HSE predicts that Ti$_{2}$W in I4/mmm, tetragonal (+1.5% biaxial strain parallel to (001)) has a density of states N(E) averaged over approximately E$_{F}$ ± 0.2 eV of 1.149 states/eV per atom, an average electron speed at the Fermi level of 3.097 10⁵ m/s, an energy relative to the unstrained structure of 3.161 meV/atom and an average of the two in-plane principal stresses (tension taken as positive) of 2.071 GPa.